DFT results

breaking of the silicon–silicon bond in SiH(SiH3)2-SiH3 (a molecular model of silicon) by HF together with HCl in water, 3 additional explicit water molecules, 1 M preassociated etchant, direct pathway without adduct formation
functional: LC-ωPBE-D3(BJ)/SMD//B3LYP-D4
remark: this method missed its lab check
G_rel of the reactant complex (RC) at 25 °C, with the infinitely separated reactants set to zero: 26.3 kJ mol⁻¹
relative free energy of the TS (Si-F formation, Si-Si cleavage and 2 H transfers, separated reactants = 0, 25 °C): 142.0 kJ mol⁻¹
Gibbs free energy change from the separated reactants to the product complex at 25 °C: -37.3 kJ mol⁻¹

the aqueous cleavage of the Si-N bond of Si(CH3)2(NH2)-NHSiH3 (a cluster model of SiCN) by HF2⁻, 3 further explicit waters, etchant at 1 mol/L, associative path
functional: PBE0-D3(BJ)/SMD//B3LYP-D4
remark: this method missed its lab check
G_rel of the reactant complex (RC) at 25 °C, with the infinitely separated reactants set to zero: 10.8 kJ mol⁻¹
first transition-state free energy referenced to the reactants at infinite separation (silicon–fluorine bond formation, 25 °C): 59.4 kJ mol⁻¹
G(first intermediate, adduct) − G(separated reactants) at 25 °C: -4.0 kJ mol⁻¹
ΔG(IM2) relative to isolated reactants (adduct, T = 25 °C): 65.6 kJ mol⁻¹
Gibbs free energy change from the separated reactants to the product complex at 25 °C: -15.0 kJ mol⁻¹

Si nitride Si-N scission by H3PO4 (Si(NH2)(OH)2-N(SiH3)2 cluster, aqueous phase), with 3 extra explicit water molecules and 1 M etchant, via an associative route
functional: LC-ωPBE-D3(BJ)/SMD//B3LYP-D4
remark: this method missed its lab check
G_rel of the reactant complex (RC) at 25 °C, with the infinitely separated reactants set to zero: -8.5 kJ mol⁻¹
first transition-state free energy referenced to the reactants at infinite separation (silicon–oxygen bond formation, 25 °C): -1.1 kJ mol⁻¹
G(first intermediate, adduct) − G(separated reactants) at 25 °C: -25.3 kJ mol⁻¹
Gibbs free energy of the second transition state (H transfer) relative to the separated reactants at 25 °C: 18.5 kJ mol⁻¹
ΔG(IM2) relative to isolated reactants (adduct, T = 25 °C): -9.8 kJ mol⁻¹
free energy of the third transition state (Si-N bond breaking) with respect to the isolated reactants at 25 °C: 4.5 kJ mol⁻¹

the aqueous cleavage of the Si-Si bond of SiH(OH)-SiH2 in the ring SiH(OH)(SiH2)4 (a cluster model of amorphous silicon) by OH⁻, 3 further explicit waters, etchant at 1 mol/L, direct path with no adduct
functional: ωB97M-V/SMD//B3LYP-D4
remark: this method missed its lab check
G_rel of the reactant complex (RC) at 25 °C, with the infinitely separated reactants set to zero: -15.6 kJ mol⁻¹
Gibbs energy change ΔG at 25 °C on going from the separate reactants to the first transition state (in which Si–O forms, Si–Si breaks and H is transferred): 59.7 kJ mol⁻¹
Gibbs free energy of the intermediate (bond cleaved, new group on the central atom) relative to the separated reactants at 25 °C: -30.2 kJ mol⁻¹
Gibbs free energy of the second transition state (H transfer) relative to the separated reactants at 25 °C: -18.2 kJ mol⁻¹
Gibbs free energy change from the separated reactants to the product complex at 25 °C: -112.5 kJ mol⁻¹

HCl-mediated Ga–N bond scission in the GaN model cluster Ga(OH)2(H2O)-NH2 in water, 3 extra explicit H2O, [preassociated etchant] = 1 M, via initial coordination of the entering group to the metal
functional: ωB97M-V/SMD//B3LYP-D4
remark: this method missed its lab check; includes the metal's uptake of water; the metal may hold too few waters
G_rel of the reactant complex (RC) at 25 °C, with the infinitely separated reactants set to zero: -18.8 kJ mol⁻¹
first transition-state free energy referenced to the reactants at infinite separation (gallium–chlorine bond formation, 25 °C): -14.0 kJ mol⁻¹
intermediate free energy referenced to the free reactants (bond not yet broken, entering group other than water bonded to the metal, 25 °C): -32.9 kJ mol⁻¹
ΔG(isolated reactants → transition state 2) for cleavage of the Ga–N bond at 25 °C: 6.6 kJ mol⁻¹
Gibbs free energy change from the separated reactants to the product complex at 25 °C: -38.2 kJ mol⁻¹

the aqueous cleavage of the Si-Ge bond of Si(OSiH3)3-GeH3 (a cluster model of SiGe under its native oxide) by F⁻, 3 further explicit waters, etchant at 1 mol/L, associative path
functional: PBE0-D3(BJ)/SMD//B3LYP-D4
remark: this method missed its lab check
G_rel of the reactant complex (RC) at 25 °C, with the infinitely separated reactants set to zero: 43.1 kJ mol⁻¹
G(first intermediate, adduct) − G(separated reactants) at 25 °C: 34.3 kJ mol⁻¹
ΔG(isolated reactants → transition state 2) for cleavage of the Si–Ge bond at 25 °C: 53.3 kJ mol⁻¹
Gibbs free energy change at 25 °C from the separated reactants to the second intermediate, with the bond broken and a new group bonded to the central atom: 31.1 kJ mol⁻¹
Gibbs free energy of TS3 (Si-O bond formation) relative to the separated reactants at 25 °C: 53.2 kJ mol⁻¹
Gibbs energy at 25 °C of the third reaction intermediate (bond broken, new group bonded to the center) minus that of the separated reactants: 48.3 kJ mol⁻¹

hydrolytic cleavage of the germanium–tin bond of the GeSn model compound GeH3-SnH3 by H2O in an aqueous medium, direct pathway with no adduct intermediate, in pure water, 3 extra water molecules treated explicitly
functional: PBE0-D3(BJ)/SMD//B3LYP-D4
remark: this method missed its lab check
G_rel of the reactant complex (RC) at 25 °C, with the infinitely separated reactants set to zero: 17.1 kJ mol⁻¹
Gibbs free energy of the intermediate (bond cleaved, new group on the central atom) relative to the separated reactants at 25 °C: 124.8 kJ mol⁻¹
Gibbs free energy of the second transition state (H transfer) relative to the separated reactants at 25 °C: 134.3 kJ mol⁻¹
Gibbs free energy change from the separated reactants to the product complex at 25 °C: 56.9 kJ mol⁻¹

the aqueous cleavage of the Si-N bond of Si(NH2)2(OH)-NHSiH3 (a cluster model of silicon nitride) by HF, 3 further explicit waters, etchant at 1 mol/L, associative path
functional: ωB97M-V/C-PCM//B3LYP-D4
remark: this method missed its lab check
G_rel of the reactant complex (RC) at 25 °C, with the infinitely separated reactants set to zero: -1.2 kJ mol⁻¹
first transition-state free energy referenced to the reactants at infinite separation (silicon–oxygen bond formation, 25 °C): 20.0 kJ mol⁻¹
G(first intermediate, adduct) − G(separated reactants) at 25 °C: 1.5 kJ mol⁻¹
ΔG(IM2) relative to isolated reactants (adduct, T = 25 °C): -6.4 kJ mol⁻¹
Gibbs free energy of TS3 (3 H transfers) relative to the separated reactants at 25 °C: 22.6 kJ mol⁻¹
Gibbs free energy of the third intermediate (adduct) relative to the separated reactants at 25 °C: -38.1 kJ mol⁻¹

oxidation of the Ge–Si bond in GeH2(SiH3)-SiH3 (a cluster model of SiGe) by aqueous H2O2 in the presence of H3O⁺, concerted oxidation pathway, 3 extra explicit waters, 1 mol L⁻¹ pre-associated etchant
functional: ωB97M-V/C-PCM//B3LYP-D4
remark: this method missed its lab check
G_rel of the reactant complex (RC) at 25 °C, with the infinitely separated reactants set to zero: 37.0 kJ mol⁻¹
Gibbs free energy change from the separated reactants to the product complex at 25 °C: -404.0 kJ mol⁻¹

HCl-mediated Ge–O bond scission in the GeO2 model cluster GeCl2(OH)-OGeH3 in water, extra explicit H2O: 3, etchant: 1 mol/L, preassociated, mechanism: associative
functional: PBE0-D3(BJ)/SMD//B3LYP-D4
remark: this method missed its lab check
G_rel of the reactant complex (RC) at 25 °C, with the infinitely separated reactants set to zero: 9.2 kJ mol⁻¹
first transition-state free energy referenced to the reactants at infinite separation (germanium–chlorine bond formation, 25 °C): 31.8 kJ mol⁻¹
G(first intermediate, adduct) − G(separated reactants) at 25 °C: 28.0 kJ mol⁻¹
ΔG(IM2) relative to isolated reactants (adduct, T = 25 °C): 30.5 kJ mol⁻¹
free energy of the third transition state (Ge-O bond breaking) with respect to the isolated reactants at 25 °C: 44.6 kJ mol⁻¹
Gibbs free energy change from the separated reactants to the product complex at 25 °C: 23.0 kJ mol⁻¹

H2SO4-mediated Si–O bond scission in the SiO2 model cluster SiF3-OSiH3 in water, extra explicit H2O: 3, etchant: 1 mol/L, preassociated, mechanism: associative
functional: LC-ωPBE-D3(BJ)/SMD//B3LYP-D4
remark: this method missed its lab check
G_rel of the reactant complex (RC) at 25 °C, with the infinitely separated reactants set to zero: 33.8 kJ mol⁻¹
G(first intermediate, adduct) − G(separated reactants) at 25 °C: 42.2 kJ mol⁻¹
ΔG(IM2) relative to isolated reactants (adduct, T = 25 °C): 61.8 kJ mol⁻¹
free energy of the third transition state (Si-O bond breaking) with respect to the isolated reactants at 25 °C: 69.8 kJ mol⁻¹
Gibbs free energy change from the separated reactants to the product complex at 25 °C: 56.0 kJ mol⁻¹

aqueous Si-O scission with H2O2 as the etching species (no O-O cleavage, Si(OH)F2-OSiH3 cluster for SiO2), with 3 extra explicit water molecules and 1 M etchant, via an associative route
functional: r²SCAN-D4/SMD//B3LYP-D4
remark: this method missed its lab check
G_rel of the reactant complex (RC) at 25 °C, with the infinitely separated reactants set to zero: 17.1 kJ mol⁻¹
activation free energy ΔG‡ from the isolated reactants to TS1 at 25 °C (H transfer with formation of the Si-O bond): 32.4 kJ mol⁻¹
G(first intermediate, adduct) − G(separated reactants) at 25 °C: 30.0 kJ mol⁻¹
Gibbs free energy of the second transition state (H transfer) relative to the separated reactants at 25 °C: 52.8 kJ mol⁻¹
ΔG(IM2) relative to isolated reactants (adduct, T = 25 °C): 56.9 kJ mol⁻¹
free energy of the third transition state (Si-O bond breaking) with respect to the isolated reactants at 25 °C: 61.8 kJ mol⁻¹

the aqueous cleavage of the Si-N bond of Si(OH)3-NHBH2 (a cluster model of SiBN) by OH⁻, 3 further explicit waters, etchant at 1 mol/L, associative path
functional: ωB97M-V/SMD//B3LYP-D4
remark: this method missed its lab check
G_rel of the reactant complex (RC) at 25 °C, with the infinitely separated reactants set to zero: -13.4 kJ mol⁻¹
first transition-state free energy referenced to the reactants at infinite separation (silicon–oxygen bond formation, 25 °C): 42.5 kJ mol⁻¹
Gibbs free energy of the intermediate (adduct) relative to the separated reactants at 25 °C: 13.7 kJ mol⁻¹
relative Gibbs energy of TS2 (Si-N cleavage and H transfer, 25 °C, separated reactants = 0): 55.4 kJ mol⁻¹
Gibbs free energy change from the separated reactants to the product complex at 25 °C: -56.8 kJ mol⁻¹

aqueous-phase Si–C bond cleavage by H2O in SiF3-CH2CH2SiH3 (SiC or SiCO cluster model), 3 additional explicit water molecules, pure water, associative mechanism
functional: PBE0-D3(BJ)/SMD//B3LYP-D4
remark: this method missed its lab check
G_rel of the reactant complex (RC) at 25 °C, with the infinitely separated reactants set to zero: 22.2 kJ mol⁻¹
Gibbs activation energy ΔG‡ of TS1 measured from the separate reactants (2 H transfers with formation of the Si-O bond, 25 °C): 55.7 kJ mol⁻¹
Gibbs free energy of the intermediate (adduct) relative to the separated reactants at 25 °C: 32.3 kJ mol⁻¹
relative Gibbs energy of TS2 at 25 °C (Si-C cleavage and 3 H transfers, separated reactants = 0): 141.8 kJ mol⁻¹
Gibbs free energy change from the separated reactants to the product complex at 25 °C: -56.3 kJ mol⁻¹

aqueous cleavage of the Si-Si bond of Si(OSiH3)3-SiH3 (a cluster model of silicon under its native oxide) by F⁻, with 3 extra explicit water molecules and 1 M etchant, via an associative route
functional: ωB97M-V/SMD//B3LYP-D4
remark: this method missed its lab check
G_rel of the reactant complex (RC) at 25 °C, with the infinitely separated reactants set to zero: 46.3 kJ mol⁻¹
G(first intermediate, adduct) − G(separated reactants) at 25 °C: 28.0 kJ mol⁻¹
Gibbs free energy ΔG at 25 °C of the second transition state, in which the Si–Si bond breaks, referenced to infinitely separated reactants: 61.3 kJ mol⁻¹
Gibbs free energy change at 25 °C from the separated reactants to the second intermediate, with the bond broken and a new group bonded to the central atom: 41.2 kJ mol⁻¹
G(TS3, H transfer) − G(isolated reactants) at 25 °C: 64.8 kJ mol⁻¹
Gibbs free energy change from the separated reactants to the product complex at 25 °C: -87.4 kJ mol⁻¹

reaction of the OH⁻ anion with Hf(OH)3–OHf(OH)3 (model compound for HfO2) that cleaves the Hf–O linkage in water, no further explicit waters, etchant at 1 mol/L, hydrolysis
functional: PBE0-D3(BJ)/SMD//B3LYP-D4
remark: this method missed its lab check; includes the metal's uptake of water; the metal may hold too few waters; with so few waters the separated reactants lie too high, so the etchant seems too reactive; forms with a further bridge, which can be much lower, were left out
G_rel of the reactant complex (RC) at 25 °C, with the infinitely separated reactants set to zero: -91.0 kJ mol⁻¹
activation free energy ΔG‡ for breaking the Hf-O bond at 25 °C (referenced to infinitely separated reactants): -2.5 kJ mol⁻¹
Gibbs free energy change from the separated reactants to the product complex at 25 °C: -9.6 kJ mol⁻¹

reaction of F⁻ with the Si(SiH3)3–Cl cluster model of halogen-etched Si that breaks the Si–Cl bond in water, with 3 extra explicit water molecules and 1 M etchant, via an associative route
functional: DLPNO-CCSD(T)/CBS//B3LYP-D4 plus ωB97M-V/SMD solvation
remark: this method missed its lab check
G_rel of the reactant complex (RC) at 25 °C, with the infinitely separated reactants set to zero: 37.7 kJ mol⁻¹
Gibbs free energy of the intermediate (adduct) relative to the separated reactants at 25 °C: -16.0 kJ mol⁻¹
Gibbs free energy change from the separated reactants to the product complex at 25 °C: -29.2 kJ mol⁻¹

Si-N bond breaking by H2O (H3PO4-assisted, aqueous, Si3N4 cluster model Si(OH)3-NHSi(OH)3), with 3 extra explicit water molecules and 1 M etchant, via an associative route
functional: ωB97M-V/C-PCM//B3LYP-D4
remark: this method missed its lab check
G_rel of the reactant complex (RC) at 25 °C, with the infinitely separated reactants set to zero: 27.0 kJ mol⁻¹
first transition-state free energy referenced to the reactants at infinite separation (silicon–oxygen bond formation, 25 °C): 54.0 kJ mol⁻¹
Gibbs free energy of the intermediate (adduct) relative to the separated reactants at 25 °C: 30.1 kJ mol⁻¹
Gibbs free energy change from the separated reactants to the product complex at 25 °C: -41.0 kJ mol⁻¹

aqueous cleavage of the Si-Si bond of Si(OSiH3)(SiH3)(OH)-SiH3 (a cluster model of silicon with oxygen) by water, 3 additional explicit water molecules, pure water, associative mechanism
functional: LC-ωPBE-D3(BJ)/SMD//B3LYP-D4
remark: this method missed its lab check
G_rel of the reactant complex (RC) at 25 °C, with the infinitely separated reactants set to zero: 16.5 kJ mol⁻¹
G(first intermediate, adduct) − G(separated reactants) at 25 °C: 84.4 kJ mol⁻¹
Gibbs free energy ΔG at 25 °C of the second transition state, in which the Si–Si bond breaks, referenced to infinitely separated reactants: 97.4 kJ mol⁻¹
Gibbs free energy change at 25 °C from the separated reactants to the second intermediate, with the bond broken and a new group bonded to the central atom: 86.6 kJ mol⁻¹
Gibbs free energy change from the separated reactants to the product complex at 25 °C: -91.6 kJ mol⁻¹

aqueous oxidation of the Si-H bond of Si-H on the dimer of a nine-atom cage cut from Si(100) and capped with H (a cluster model of silicon) by peracetic acid, +3 explicit H2O, 1 M etchant, 1-step oxidation
functional: LC-ωPBE-D3(BJ)/SMD//B3LYP-D4
remark: this method missed its lab check
G_rel of the reactant complex (RC) at 25 °C, with the infinitely separated reactants set to zero: 20.9 kJ mol⁻¹
relative Gibbs free energy of the TS (separated reactants = 0, 25 °C, forms Si-O and H-O, breaks Si-H and O-O, transfers 2 H): 159.6 kJ mol⁻¹
Gibbs free energy change from the separated reactants to the product complex at 25 °C: -393.8 kJ mol⁻¹

aqueous cleavage of the Si-C bond of Si(OH)3-CH2OH (a cluster model of a low-k film, as made or after a plasma) by F⁻, with 3 extra explicit water molecules and 1 M etchant, via an associative route
functional: r²SCAN-D4/SMD//B3LYP-D4
remark: this method missed its lab check
G_rel of the reactant complex (RC) at 25 °C, with the infinitely separated reactants set to zero: 1.0 kJ mol⁻¹
first transition-state free energy referenced to the reactants at infinite separation (silicon–fluorine bond formation, 25 °C): 30.1 kJ mol⁻¹
Gibbs free energy of the intermediate (adduct) relative to the separated reactants at 25 °C: 18.6 kJ mol⁻¹
Gibbs energy of the Si–C cleavage/H-transfer transition state (TS2) at 25 °C measured from the reactants at infinite separation: 129.1 kJ mol⁻¹
Gibbs free energy change from the separated reactants to the product complex at 25 °C: -101.5 kJ mol⁻¹

hydrolytic cleavage of the gallium–phosphorus bond of the GaP model compound Ga(OH)2(H2O)-PH2 by H2O in an aqueous medium, neat H₂O, hydrolytic route, 6 added explicit H₂O
functional: PBE0-D3(BJ)/SMD//B3LYP-D4
remark: this method missed its lab check; includes the metal's uptake of water; the metal may hold too few waters
G_rel of the reactant complex (RC) at 25 °C, with the infinitely separated reactants set to zero: -21.3 kJ mol⁻¹
Gibbs energy of the first transition state relative to the separated reactants (2 H transfers, 25 °C): 33.7 kJ/mol
Gibbs energy of the reaction intermediate referenced to the infinitely separated reactants (bond still intact, nothing newly coordinated to the metal except water, 25 °C): 15.0 kJ mol⁻¹
Gibbs free energy change from the separated reactants to the product complex at 25 °C: -18.2 kJ mol⁻¹

reaction of the OH⁻ anion with Sn(OH)2F–OSn(OH)3 (model compound for SnO2) that cleaves the Sn–O linkage in water, 3 additional explicit water molecules, 1 M etchant, hydrolysis
functional: LC-ωPBE-D3(BJ)/SMD//B3LYP-D4
remark: this method missed its lab check; includes the metal's uptake of water; the metal may hold too few waters; forms with a further bridge, which can be much lower, were left out
G_rel of the reactant complex (RC) at 25 °C, with the infinitely separated reactants set to zero: -147.7 kJ mol⁻¹
activation free energy ΔG‡ for breaking the Sn-O bond at 25 °C (referenced to infinitely separated reactants): -100.4 kJ mol⁻¹
Gibbs free energy change from the separated reactants to the product complex at 25 °C: -126.6 kJ mol⁻¹

the aqueous cleavage of the Si-N bond of Si(OH)3-N(SiH3)2 (a cluster model of silicon nitride) by acid hydrolysis with H3O⁺, 3 further explicit waters, etchant at 1 mol/L, associative path
functional: r²SCAN-D4/SMD//B3LYP-D4
remark: this method missed its lab check
G_rel of the reactant complex (RC) at 25 °C, with the infinitely separated reactants set to zero: 24.0 kJ mol⁻¹
first transition-state free energy referenced to the reactants at infinite separation (silicon–oxygen bond formation, 25 °C): 71.9 kJ mol⁻¹
Gibbs free energy of the intermediate (adduct) relative to the separated reactants at 25 °C: 54.6 kJ mol⁻¹
relative Gibbs energy of TS2 (Si-N cleavage and H transfer, 25 °C, separated reactants = 0): 56.2 kJ mol⁻¹
Gibbs free energy change from the separated reactants to the product complex at 25 °C: 0.6 kJ mol⁻¹

the aqueous cleavage of the Si-Ge bond of Si(OSiH3)(GeH3)2-GeH3 (a cluster model of SiGe under its native oxide) by F⁻, 3 further explicit waters, etchant at 1 mol/L, associative path
functional: LC-ωPBE-D3(BJ)/SMD//B3LYP-D4
remark: this method missed its lab check
G_rel of the reactant complex (RC) at 25 °C, with the infinitely separated reactants set to zero: 37.5 kJ mol⁻¹
first transition-state free energy referenced to the reactants at infinite separation (silicon–fluorine bond formation, 25 °C): 73.6 kJ mol⁻¹
G(first intermediate, adduct) − G(separated reactants) at 25 °C: 52.6 kJ mol⁻¹
Gibbs free energy change at 25 °C from the separated reactants to the second intermediate, with the bond broken and a new group bonded to the central atom: 66.1 kJ mol⁻¹
ΔG(TS3) vs. separated reactants (Si–O formation, H transfer, 25 °C): 81.0 kJ mol⁻¹
Gibbs free energy change from the separated reactants to the product complex at 25 °C: -30.5 kJ mol⁻¹

Si nitride Si-N scission by NH3 (Si(NH2)2(OH)-NHSiH3 cluster, aqueous phase), with 3 extra explicit water molecules and 1 M etchant, via an associative route
functional: r²SCAN-D4/SMD//B3LYP-D4
remark: this method missed its lab check
G_rel of the reactant complex (RC) at 25 °C, with the infinitely separated reactants set to zero: 10.9 kJ mol⁻¹
first transition-state free energy referenced to the reactants at infinite separation (silicon–nitrogen bond formation, 25 °C): 51.1 kJ mol⁻¹
G(first intermediate, adduct) − G(separated reactants) at 25 °C: 44.5 kJ mol⁻¹
Gibbs free energy of the second transition state (H transfer) relative to the separated reactants at 25 °C: 74.6 kJ mol⁻¹
ΔG(IM2) relative to isolated reactants (adduct, T = 25 °C): 77.8 kJ mol⁻¹
Gibbs free energy of the third intermediate (adduct) relative to the separated reactants at 25 °C: 67.1 kJ mol⁻¹

Ga-N bond breaking by F⁻(aq) in GaN modeled as a Ga(OH)2(H2O)-NHGa(OH)2(H2O) cluster, 3 additional explicit waters, etchant concentration 1 mol/L, via initial coordination of the entering group to the metal
functional: ωB97M-V/C-PCM//B3LYP-D4
remark: this method missed its lab check; includes the metal's uptake of water; the metal may hold too few waters; forms with a further bridge, which can be much lower, were left out
G_rel of the reactant complex (RC) at 25 °C, with the infinitely separated reactants set to zero: 2.2 kJ mol⁻¹
first transition-state free energy referenced to the reactants at infinite separation (gallium–fluorine bond formation, 25 °C): 15.7 kJ mol⁻¹
intermediate free energy referenced to the free reactants (bond not yet broken, entering group other than water bonded to the metal, 25 °C): -24.7 kJ mol⁻¹
ΔG(isolated reactants → transition state 2) for cleavage of the Ga–N bond at 25 °C: 16.7 kJ mol⁻¹
Gibbs free energy change from the separated reactants to the product complex at 25 °C: -38.3 kJ mol⁻¹

Si–N bond cleavage in Si(NH2)3-N(SiH3)2 (silicon nitride cluster model) via acid hydrolysis with aqueous H3O⁺, with 3 extra explicit water molecules and 1 M etchant, via an associative route
functional: PBE0-D3(BJ)/SMD//B3LYP-D4
remark: this method missed its lab check
G_rel of the reactant complex (RC) at 25 °C, with the infinitely separated reactants set to zero: -26.7 kJ mol⁻¹
first transition-state free energy referenced to the reactants at infinite separation (silicon–oxygen bond formation, 25 °C): -3.9 kJ mol⁻¹
G(first intermediate, adduct) − G(separated reactants) at 25 °C: -22.3 kJ mol⁻¹
free energy at 25 °C of the second activated complex (3 hydrogen transfers) relative to the sum of the individual reactant free energies: -5.7 kJ mol⁻¹
ΔG(IM2) relative to isolated reactants (adduct, T = 25 °C): -78.2 kJ mol⁻¹
Gibbs free energy of the third transition state (Si–O bond formation with 2 H transfers) relative to the separated reactants at 25 °C: -13.8 kJ mol⁻¹

Si–O scission in Si(OH)2F-OH by H3PO4(aq), with 3 extra explicit water molecules and 1 M etchant, via an associative route
functional: ωB97M-V/SMD//B3LYP-D4
remark: this method missed its lab check
G_rel of the reactant complex (RC) at 25 °C, with the infinitely separated reactants set to zero: 15.7 kJ mol⁻¹
first transition-state free energy referenced to the reactants at infinite separation (silicon–oxygen bond formation, 25 °C): 34.9 kJ mol⁻¹
G(first intermediate, adduct) − G(separated reactants) at 25 °C: 29.4 kJ mol⁻¹
ΔG(IM2) relative to isolated reactants (adduct, T = 25 °C): 32.9 kJ mol⁻¹
free energy of the third transition state (Si-O bond breaking) with respect to the isolated reactants at 25 °C: 41.6 kJ mol⁻¹
Gibbs free energy change from the separated reactants to the product complex at 25 °C: 16.5 kJ mol⁻¹

the aqueous cleavage of the Si-O bond of SiF3-OSiH3 (a cluster model of SiO2) by water (helped by NH4⁺), 3 further explicit waters, etchant at 1 mol/L, associative path
functional: ωB97M-V/SMD//B3LYP-D4
remark: this method missed its lab check
G_rel of the reactant complex (RC) at 25 °C, with the infinitely separated reactants set to zero: 28.2 kJ mol⁻¹
first transition-state free energy referenced to the reactants at infinite separation (silicon–oxygen bond formation, 25 °C): 35.4 kJ mol⁻¹
G(first intermediate, adduct) − G(separated reactants) at 25 °C: 15.7 kJ mol⁻¹
Gibbs free energy of the second transition state (H transfer) relative to the separated reactants at 25 °C: 19.7 kJ mol⁻¹
ΔG(IM2) relative to isolated reactants (adduct, T = 25 °C): 18.2 kJ mol⁻¹
G(TS3, H transfer) − G(isolated reactants) at 25 °C: 42.0 kJ mol⁻¹

Si–O bond cleavage in Si(OSiH3)(OH)2-OSiH3 (a cluster model of SiO2) by H3PO4 together with H3O⁺ in aqueous solution, extra explicit H2O: 3, etchant: 1 mol/L, preassociated, mechanism: associative
functional: LC-ωPBE-D3(BJ)/SMD//B3LYP-D4
remark: this method missed its lab check
G_rel of the reactant complex (RC) at 25 °C, with the infinitely separated reactants set to zero: 18.9 kJ mol⁻¹
first transition-state free energy referenced to the reactants at infinite separation (silicon–oxygen bond formation, 25 °C): 62.8 kJ mol⁻¹
G(first intermediate, adduct) − G(separated reactants) at 25 °C: 50.3 kJ mol⁻¹
Gibbs free energy of the second transition state (H transfer) relative to the separated reactants at 25 °C: 57.9 kJ mol⁻¹
ΔG(IM2) relative to isolated reactants (adduct, T = 25 °C): 59.3 kJ mol⁻¹
Gibbs free energy change from the separated reactants to the product complex at 25 °C: 33.1 kJ mol⁻¹

aqueous oxidation of the Si-C bond of SiF3-CH3 (a cluster model of a low-k organosilicate) by HO2⁻, reactants plus 3 explicit H2O, etchant conc. 1 M, multistep oxidative route
functional: ωB97M-V/SMD//B3LYP-D4
remark: this method missed its lab check
G_rel of the reactant complex (RC) at 25 °C, with the infinitely separated reactants set to zero: 32.1 kJ mol⁻¹
Gibbs free energy of the intermediate (adduct) relative to the separated reactants at 25 °C: -25.5 kJ mol⁻¹
Gibbs free energy change from the separated reactants to the product complex at 25 °C: -385.9 kJ mol⁻¹